{"compound": "trigonal NaTlPbCl6", "space_group": "P-31c, no. 163", "method": "r²SCAN+rVV10", "main component Vzz of the EFG tensor at Pb [×10²¹ V/m²]": 7.63, "EFG asymmetry parameter η at the Pb site": 0.00, "main component Vzz of the EFG tensor at Cl [×10²¹ V/m²]": 11.8, "EFG asymmetry parameter η at the Cl site": 0.83, "Cl quadrupolar coupling magnitude [MHz]": 23.3, "highest-frequency Cl NQR line [MHz]": 12.9}
{"compound": "orthorhombic ScMg3Pd2", "space_group": "Pmc21, no. 26", "method": "r²SCAN", "main component Vzz of the EFG tensor at Sc [×10²¹ V/m²]": 1.36, "EFG asymmetry parameter η at the Sc site": 0.94, "Sc quadrupolar coupling magnitude [MHz]": 7.26, "highest-frequency Sc NQR line [MHz]": 1.41}
{"compound": "Zr3NiCuAuAl3", "space_group": "P-6", "method": "r²SCAN", "main component Vzz of the EFG tensor at Al [×10²¹ V/m²]": 0.92, "EFG asymmetry parameter η at the Al site": 0.12, "Al quadrupolar coupling magnitude [MHz]": 3.28, "highest-frequency Al NQR line [MHz]": 0.981}
{"compound": "V6Mo5Sb", "space_group": "Immm", "method": "r²SCAN", "main component Vzz of the EFG tensor at Sb [×10²¹ V/m²]": 4.01, "EFG asymmetry parameter η at the Sb site": 0.39, "Sb quadrupolar coupling magnitude [MHz]": 52.7, "highest-frequency Sb NQR line [MHz]": 15.4}
{"compound": "SrPbBi2TiNb2O12", "space_group": "I4mm", "method": "r²SCAN", "main component Vzz of the EFG tensor at Ti [×10²¹ V/m²]": -0.72, "EFG asymmetry parameter η at the Ti site": 0.00, "Ti quadrupolar coupling magnitude [MHz]": 4.28, "highest-frequency Ti NQR line [MHz]": 0.918}
{"compound": "Pd2GaTe3", "space_group": "P-3m1", "method": "r²SCAN+rVV10", "main component Vzz of the EFG tensor at Ga [×10²¹ V/m²]": 0.02, "main component Vzz of the EFG tensor at Te [×10²¹ V/m²]": -5.15, "EFG asymmetry parameter η at the Te site": 0.18}
{"compound": "rhombohedral Mg3ZrCo8", "space_group": "R3m, no. 160", "method": "r²SCAN", "main component Vzz of the EFG tensor at Zr [×10²¹ V/m²]": -1.19, "EFG asymmetry parameter η at the Zr site": 0.00, "Zr quadrupolar coupling magnitude [MHz]": 5.05, "highest-frequency Zr NQR line [MHz]": 1.52}
{"compound": "trigonal KYCdCl6", "space_group": "P-31c, no. 163", "method": "r²SCAN+rVV10", "main component Vzz of the EFG tensor at K [×10²¹ V/m²]": -0.136, "EFG asymmetry parameter η at the K site": 0.00, "K quadrupolar coupling magnitude [MHz]": 0.198, "highest-frequency K NQR line [MHz]": 0.099, "main component Vzz of the EFG tensor at Y [×10²¹ V/m²]": 0.48, "EFG asymmetry parameter η at the Y site": 0.00}
{"compound": "tetragonal SrLa2AlO", "space_group": "P4/mmm, no. 123", "method": "r²SCAN+rVV10", "main component Vzz of the EFG tensor at O [×10²¹ V/m²]": 0.53, "EFG asymmetry parameter η at the O site": 0.00, "O quadrupolar coupling magnitude [MHz]": 0.329, "highest-frequency O NQR line [MHz]": 0.099}
{"compound": "cubic Y12Cu6Sn", "space_group": "Im-3, no. 204", "method": "r²SCAN", "main component Vzz of the EFG tensor at Sn [×10²¹ V/m²]": 0.00}
{"compound": "tetragonal Nb2FePt9", "space_group": "P4/mmm, no. 123", "method": "r²SCAN", "main component Vzz of the EFG tensor at Nb [×10²¹ V/m²]": -0.46, "EFG asymmetry parameter η at the Nb site": 0.46, "Nb quadrupolar coupling magnitude [MHz]": 3.56, "highest-frequency Nb NQR line [MHz]": 0.583, "main component Vzz of the EFG tensor at Fe [×10²¹ V/m²]": 12.1, "EFG asymmetry parameter η at the Fe site": 0.05}
{"compound": "tetragonal BaYFe2O5", "space_group": "P4/mmm, no. 123", "method": "r²SCAN+U", "main component Vzz of the EFG tensor at Fe [×10²¹ V/m²]": -0.70, "EFG asymmetry parameter η at the Fe site": 0.00}
{"compound": "tetragonal Co2Ni3", "space_group": "I4/mmm, no. 139", "method": "r²SCAN", "main component Vzz of the EFG tensor at Co [×10²¹ V/m²]": -2.24, "EFG asymmetry parameter η at the Co site": 0.00, "Co quadrupolar coupling magnitude [MHz]": 22.8, "highest-frequency Co NQR line [MHz]": 4.88}
{"compound": "monoclinic NaCO2Cl", "space_group": "C2/m, no. 12", "method": "r²SCAN", "main component Vzz of the EFG tensor at O [×10²¹ V/m²]": 7.57, "EFG asymmetry parameter η at the O site": 0.03, "O quadrupolar coupling magnitude [MHz]": 4.68, "highest-frequency O NQR line [MHz]": 1.40, "main component Vzz of the EFG tensor at Cl [×10²¹ V/m²]": -1.27, "EFG asymmetry parameter η at the Cl site": 0.21}
{"compound": "tetragonal Yb2GaPO6", "space_group": "I4/m, no. 87", "method": "r²SCAN", "main component Vzz of the EFG tensor at Ga [×10²¹ V/m²]": 1.66, "EFG asymmetry parameter η at the Ga site": 0.00, "Ga quadrupolar coupling magnitude [MHz]": 6.85, "highest-frequency Ga NQR line [MHz]": 3.42, "main component Vzz of the EFG tensor at P [×10²¹ V/m²]": 0.58, "EFG asymmetry parameter η at the P site": 0.00}
{"compound": "triclinic Ni13Ga2", "space_group": "P-1, no. 2", "method": "r²SCAN", "main component Vzz of the EFG tensor at Ga [×10²¹ V/m²]": 2.03, "EFG asymmetry parameter η at the Ga site": 0.45, "Ga quadrupolar coupling magnitude [MHz]": 8.40, "highest-frequency Ga NQR line [MHz]": 4.34}
{"compound": "orthorhombic SrCa7Co6Fe2O24", "space_group": "Amm2, no. 38", "method": "r²SCAN+U", "main component Vzz of the EFG tensor at Sr [×10²¹ V/m²]": 2.81, "EFG asymmetry parameter η at the Sr site": 0.97, "Sr quadrupolar coupling magnitude [MHz]": 20.7, "highest-frequency Sr NQR line [MHz]": 3.17, "main component Vzz of the EFG tensor at Fe [×10²¹ V/m²]": 1.62, "EFG asymmetry parameter η at the Fe site": 0.09}
{"compound": "monoclinic iron(II) pyrophosphate", "space_group": "C2/m, no. 12", "method": "r²SCAN+U", "main component Vzz of the EFG tensor at Fe [×10²¹ V/m²]": 15.8, "EFG asymmetry parameter η at the Fe site": 0.89, "main component Vzz of the EFG tensor at P [×10²¹ V/m²]": 6.54, "EFG asymmetry parameter η at the P site": 0.03}
{"compound": "tetragonal Ca2ScPt3Si4", "space_group": "P-4m2, no. 115", "method": "r²SCAN", "main component Vzz of the EFG tensor at Ca [×10²¹ V/m²]": 1.32, "EFG asymmetry parameter η at the Ca site": 0.38, "Ca quadrupolar coupling magnitude [MHz]": 1.30, "highest-frequency Ca NQR line [MHz]": 0.274, "main component Vzz of the EFG tensor at Sc [×10²¹ V/m²]": 1.15, "EFG asymmetry parameter η at the Sc site": 0.00}
{"compound": "monoclinic Y6C2TeSe3", "space_group": "C2/m, no. 12", "method": "r²SCAN", "main component Vzz of the EFG tensor at C [×10²¹ V/m²]": -0.66, "EFG asymmetry parameter η at the C site": 0.18, "main component Vzz of the EFG tensor at Te [×10²¹ V/m²]": 7.99, "EFG asymmetry parameter η at the Te site": 0.20}
{"compound": "tetragonal NbMn2Ga5", "space_group": "I4/mmm, no. 139", "method": "r²SCAN", "main component Vzz of the EFG tensor at Nb [×10²¹ V/m²]": -2.47, "EFG asymmetry parameter η at the Nb site": 0.00, "Nb quadrupolar coupling magnitude [MHz]": 19.1, "highest-frequency Nb NQR line [MHz]": 3.19, "main component Vzz of the EFG tensor at Mn [×10²¹ V/m²]": 5.25, "EFG asymmetry parameter η at the Mn site": 0.00}
{"compound": "tetragonal LaCoPdGe2", "space_group": "I-4m2, no. 119", "method": "r²SCAN", "main component Vzz of the EFG tensor at La [×10²¹ V/m²]": -1.66, "EFG asymmetry parameter η at the La site": 0.09, "La quadrupolar coupling magnitude [MHz]": 8.29, "highest-frequency La NQR line [MHz]": 1.77, "main component Vzz of the EFG tensor at Co [×10²¹ V/m²]": -1.03, "EFG asymmetry parameter η at the Co site": 0.04}
{"compound": "orthorhombic Sr3TaAs3O", "space_group": "Pnma, no. 62", "method": "r²SCAN+rVV10", "main component Vzz of the EFG tensor at Ta [×10²¹ V/m²]": 10.8, "EFG asymmetry parameter η at the Ta site": 0.86, "Ta quadrupolar coupling magnitude [MHz]": 831, "highest-frequency Ta NQR line [MHz]": 164, "main component Vzz of the EFG tensor at O [×10²¹ V/m²]": 0.26, "EFG asymmetry parameter η at the O site": 0.56}
{"compound": "rhombohedral CuTaF6", "space_group": "R-3, no. 148", "method": "r²SCAN", "main component Vzz of the EFG tensor at Cu [×10²¹ V/m²]": -0.23, "EFG asymmetry parameter η at the Cu site": 0.00, "Cu quadrupolar coupling magnitude [MHz]": 1.24, "highest-frequency Cu NQR line [MHz]": 0.618, "main component Vzz of the EFG tensor at Ta [×10²¹ V/m²]": -1.04, "EFG asymmetry parameter η at the Ta site": 0.00}